When the reaction Hf(OtBu)4 → Hf(OtBu)3* + OtBu* (Hf(OtBu)4 = tetrakis(tert-butoxo)hafnium) on adsorbate-free amorphous HfO2 (cell footprint 1.19 nm², gas pressure set to 10 Pa) is calculated with transition-state theory on rev-vdW-DF2//r2SCAN+rVV10 (remark: this method missed its lab check on sticking probabilities; crowded by its periodic images; one patch of a glass that a learned potential made; the product can fall back, so it assumes a further step that takes 1 s), the log₁₀ of the net reaction rate per surface site (s⁻¹) at 150 °C, side reactions ignored is 1.5, the log₁₀ of the net reaction rate per surface site (s⁻¹) at 250 °C, side reactions ignored is 1.4, the log₁₀ of the net reaction rate per surface site (s⁻¹) at 350 °C, side reactions ignored is 1.3 and the log₁₀ of the net reaction rate per surface site (s⁻¹) at 450 °C, side reactions ignored is 1.0.

When the reaction O-H* + Mn(iPr-amd)2 → O-Mn(iPr-amd)* + HiPr-amd (Mn(iPr-amd)2 = bis(N,N'-diisopropylacetamidinato)manganese) on model SiOCH: methylated a-SiO2, 2.8 Si-CH3 nm⁻², 1.4 OH nm⁻² (cell footprint 1.45 nm², gas pressure set to 10 Pa) is calculated with transition-state theory on HSE06-D3(BJ)//r2SCAN+rVV10 (remark: r2SCAN+rVV10 missed its lab check on sticking probabilities; an upper limit; no saddle was found; one patch of a glass that a learned potential made; the slab may have a lower form), the log10 of the reactive uptake coefficient at 250 °C is 0.0.

When the reaction [C2H5S2]* + MoCl5 → Cl* + [C2H5S2]MoCl4* at a full inhibitor layer of 1,2-ethanedithiol (bound by ethanedithiol → C2H5S2* + ½ H2; 3.4 per nm²) on clean TiN(100) (cell footprint 1.78 nm², gas pressure set to 10 Pa) is calculated with transition-state theory on optB88-vdW//r2SCAN+rVV10 (remark: not checked against measurements; its electronic state is in doubt; the adsorbed precursor is ionized, so this holds only at about one per cell; the product can fall back, so it assumes a further step that takes 1 s; the reference layer relaxed to a lower form; with estimated vibrations), the log₁₀ of the net reaction rate per surface site (s⁻¹) at 250 °C, side reactions ignored is -2.6, the log₁₀ of the net reaction rate per surface site (s⁻¹) at 400 °C, side reactions ignored is -3.3 and the log₁₀ of the net reaction rate per surface site (s⁻¹) at 550 °C, side reactions ignored is -5.3.

We ran transition-state theory on optB88-vdW//r2SCAN+rVV10 on the reaction C4H11Si* → C4H9* + H2Si* at a full inhibitor layer of butylsilane (bound by SiH3(nBu) → SiC4H11* + ½ H2; 4.7 per nm²) on clean (110) facet of W (lateral cell area: 1.48 nm²) (remark: r2SCAN+rVV10 missed its lab check on layers' densities and losses; a higher saddle may lie on the way; the product can fall back, so it assumes a further step that takes 1 s; the products may lie far above their lowest places; with estimated vibrations) and found that its log₁₀ of the net reaction rate per surface site (s⁻¹) at 150 °C, side reactions ignored is -18.8, its log₁₀ of the net reaction rate per surface site (s⁻¹) at 250 °C, side reactions ignored is -15.2, its log₁₀ of the net reaction rate per surface site (s⁻¹) at 350 °C, side reactions ignored is -12.8 and its log₁₀ of the net reaction rate per surface site (s⁻¹) at 450 °C, side reactions ignored is -11.1.

When the reaction [C2H3O2]* + HfCp2Me2 → Me* + [C2H3O2]Hf(C5H5)2Me* (HfCp2Me2 = bis(cyclopentadienyl)dimethylhafnium) at a full inhibitor layer of acetic acid (bound by AcOH → C2H3O2* + ½ H2; 7.6 per nm²), less one molecule per cell, on clean (0001) facet of Ru (cell footprint 1.57 nm², gas pressure set to 10 Pa) is calculated with transition-state theory on rev-vdW-DF2//r2SCAN+rVV10 (remark: not checked against measurements; a product has no bond to the surface, and might desorb; an unconfirmed saddle; with estimated vibrations), the base-10 logarithm of the reverse rate coefficient in s⁻¹ at 250 °C is -13.3.